SOGGA run on Hf5Te4 (I4/m), (101) surface, 10.5 Å film finished: average DOS within approximately ±0.2 eV of the Fermi level = 0.691 states/eV per atom
HSEsol run on (100)-oriented Mo4Zr surface (#87), d_slab = 10.7 Å finished: average DOS within approximately ±0.2 eV of the Fermi level = 0.655 states/eV per atom
HSE06 run on (10-10)-oriented Ni2CoRu surface (#166), d_slab = 5.1 Å finished: average DOS within approximately ±0.2 eV of the Fermi level = 0.320 states/eV per atom, spin polarization near the Fermi level = -10.97 %, maximum site-projected spin moment = 2.324 Bohr magnetons
HSE12 run on (11-20)-oriented NiCo4Fe surface (#156), d_slab = 4.9 Å (remark: doubtful: the cells may differ in a second way, such as a distortion that only some of them made, so their differences needn't come from the stated change) finished: average DOS within approximately ±0.2 eV of the Fermi level = 0.187 states/eV per atom, spin polarization near the Fermi level = 35.15 %
r²SCAN+SOC run on (11-20)-oriented La2SbSe surface (#166), d_slab = 4.4 Å (remark: doubtful) finished: average DOS within approximately ±0.2 eV of the Fermi level = 0.709 states/eV per atom
r2SCAN run on Ni2CuAl (Pmmm), (110) surface, 4.1 Å film finished: average DOS within approximately ±0.2 eV of the Fermi level = 0.599 states/eV per atom
BEEF-vdW run on Ba2CaFeO6 (Fm-3m) finished: average DOS within approximately ±0.2 eV of the Fermi level = 0.435 states/eV per atom, spin polarization near the Fermi level = -97.98 %, maximum site-projected spin moment = 2.256 Bohr magnetons
HSE06 run on (010)-oriented Zr2Hf4CN5 surface (#12), d_slab = 4.8 Å finished: average DOS within approximately ±0.2 eV of the Fermi level = 0.423 states/eV per atom
r2SCAN run on (10-10)-oriented Al3CuY3Si2 surface (#189), d_slab = 5.9 Å finished: average DOS within approximately ±0.2 eV of the Fermi level = 0.262 states/eV per atom
PBEsol run on Cu4Mg2Ca, (100)-oriented film, ~8 Å thick, indexed on the ordered crystal's axes, outermost Cu replaced by Au (remark: doubtful) finished: average DOS within approximately ±0.2 eV of the Fermi level = 0.326 states/eV per atom
r2SCAN run on InZn2Hf3 (#123) finished: average DOS within approximately ±0.2 eV of the Fermi level = 0.728 states/eV per atom
r2SCAN run on (110)-oriented AlZnMg3 surface (#12), d_slab = 12.5 Å finished: average DOS within approximately ±0.2 eV of the Fermi level = 0.401 states/eV per atom